Calculated properties

PBE run on TiW2NbO8 (P2/m), +1% biaxial strain in the (010) plane finished: density of states within about 0.4 eV of the Fermi level = 0.476 states/eV per atom
PW91 run on trigonal Hf₂Ti₂AlN₃ (P-3m1), (0001) biaxial strain, ε = +1.5% finished: density of states within about 0.4 eV of the Fermi level = 0.313 states/eV per atom
PBEsol run on monoclinic TaNb₂P₃ (C2/m) finished: density of states within about 0.4 eV of the Fermi level = 0.579 states/eV per atom
PBEsol run on orthorhombic La₄Mn₃FeSi₄ (Pmm2), (001) biaxial strain, ε = -1.5% finished: density of states within about 0.4 eV of the Fermi level = 0.838 states/eV per atom, spin polarisation near the Fermi level = -34.22 %, largest spin moment on one atom = 1.867 μB, energy relative to the unstrained cell = 2.625 meV/atom, mean in-plane stress, positive in tension = -1.681 GPa
PBEsol run on Ti5Ge3 (P63/mcm) finished: density of states within about 0.4 eV of the Fermi level = 0.728 states/eV per atom
PBEsol run on Hf2GeNbO8 (Pmm2), on the lattice of Hf2ZrNbO8 (remark: doubtful) finished: density of states within about 0.4 eV of the Fermi level = 0.202 states/eV per atom
PBEsol run on trigonal MoSnS₂Se₂ (P3m1), with the lattice vectors of ZrSnS₂Se₂ finished: density of states within about 0.4 eV of the Fermi level = 0.659 states/eV per atom, largest spin moment on one atom = 0.001 μB
PBE run on orthorhombic VWO₄ (Pmn2₁) finished: density of states within about 0.4 eV of the Fermi level = 0.444 states/eV per atom, spin polarisation near the Fermi level = 36.65 %